First-principles data

At the DFT-r2SCAN level, F solute atom in the [001]-tilt Σ5 (210) symmetric grain boundary of bcc W (segregation site: most open W, boundary area per solute atom = 0.90 nm²) (remark: this method missed its lab check; the solute relaxes over 1 Å off that site) shows an E<sub>seg</sub> vs. substitutional solute in bulk W (E<sub>seg</sub> < 0: segregation favored) of -1.59 eV.